First-principles data

Task: estimate the HSE06 (relaxed in HSE06) result for H interstitial in amorphous Ga2O3 (remark: a learned potential made the glass; the activation energy is too high, to judge by measurements).
Answer: spread (σ) between samples of the long-range migration energy barrier from the most stable site, charge +1 0.14 eV

Task: estimate the harmonic transition-state theory on optB88-vdW//rev-vdW-DF2 result for the reaction Ru(tmm)(CO)3* + O* → Ru(CO)3* + CH2C(CH2)CH2O* on Ru(0001) precovered with 10.1 O per nm² (1.59 nm² cell, tmm: trimethylenemethane) (remark: the same calculation in rev-vdW-DF2 missed its lab check on clean surfaces' barriers; the barrier may be far too high, as the path may not begin at the reactant's lowest pose; the barrier may be too low, as DFT didn't follow the whole path; DFT didn't follow the whole path; may be too fast, as any rise to the separated fragments isn't counted).
Answer: log10 of the forward rate constant in s⁻¹ at 200 °C, per site at unit coverages -9.8, log10 of the forward rate constant in s⁻¹ at 300 °C, per site at unit coverages -5.8 and log10 of the forward rate constant in s⁻¹ at 400 °C, per site at unit coverages -3.0

Task: estimate the r2SCAN+rVV10 result for wurtzite GaN with Sc on 25% of the cation sites ((0001) film at +1% biaxial strain, one quasi-random Ga36Sc12N48 cell, single domain).
Answer: frozen-ion piezoelectric constant e33 -0.82 C/m2, internal-strain term of e33 2.63 C/m2 and clamped-ion elastic constant C33 370 GPa

Task: estimate the DFT-LDA result for a parallel bilayer of GaSe-type AlS on H-MoTe2 sliding from AbA BccB to AbA CaaC stacking (sites lettered from the bottom, anions in capitals, strained to a common lattice) (remark: not checked against measurements).
Answer: peak interlayer shear stress (out of AbA BccB stacking) 455 MPa